Calculated properties

## a-InGaZnO₄ obtained at a quenching rate of 3 K ps⁻¹, O atom (bonded to 2 In, 1 Ga and 1 Zn; 3.45 Å from the defect) at an O vacancy holding one H (charge +1; as H on metal; the missing O was bonded to 1 Ga and 3 Zn; nearest metals Ga at 1.8 Å, Zn at 1.9 Å, Zn at 2.9 Å, Zn at 3.1 Å and Ga at 3.3 Å)
r2SCAN results
remark: not checked against measurements; a learned potential made the glass; includes a lasting rearrangement of the glass; without the cell's charged background, about 0.2 eV higher per unit of positive charge; with the core hole its sign may differ
initial-state ΔBE(O 1s) vs. the O mean in the defect-free film: -0.03 eV
O 1s BE shift (initial state only, same atom, defective minus pristine): 0.04 eV

## amorphous SiO2 with 4.1 OH per nm², carrying the product of O-H* + Ru(PhEt)(Et-chd) → O-Ru(PhEt)(Et-chd·H)*, reaction Ru(PhEt)(Et-chd·H)* + H2 → RuH(PhEt)* + Et-chd·H2, 1.45 nm² cell, gas at 10 Pa
transition-state theory on HSE06-D3(BJ)//r2SCAN+rVV10 results
remark: not checked against measurements; a higher saddle may lie on the way; a lower path may exist; one patch of a glass that a learned potential made; the precursor's own reaction is doubtful; the slab has a lower form
log10 of the net rate per site in s⁻¹ at 150 °C, for this reaction in the absence of competing ones: -2.9
log10 of the net rate per site in s⁻¹ at 250 °C, for this reaction in the absence of competing ones: -1.7
log10 of the net rate per site in s⁻¹ at 350 °C, for this reaction in the absence of competing ones: -0.9
log10 of the net rate per site in s⁻¹ at 450 °C, for this reaction in the absence of competing ones: -0.3

## clean Si(001)-2×1 with a single As atom immediately beneath the site, reaction SiH4(g) → SiH3* + H* (dissociative adsorption) at the two atoms of one dimer (bare Si and bare Si), 2.36 nm² supercell
r2SCAN+rVV10 results
transition-state interatomic distance of the Si–Si bond made in the reaction: 2.77 Å
TS distance between the H and Si atoms that become bonded: 1.60 Å
R(Si-H) in the transition-state geometry, bond broken: 1.74 Å
lower bound on the imaginary mode frequency at the first-order saddle point: 204 cm-1

## the reaction Ru(cymene)(chd)* → Ru(cyclo[C(C(CH3)2)CHCHC(CH3)CHCH])(chd)* + H* on Ru(0001), chd: 1,3-cyclohexadiene, cymene: p-cymene
harmonic transition-state theory on RPBE//rev-vdW-DF2 results
remark: a bond is so stretched that an adsorbate may be little more than its pieces
log10 of the reverse rate constant in s⁻¹ at 300 °C, per site at unit coverages: -2.3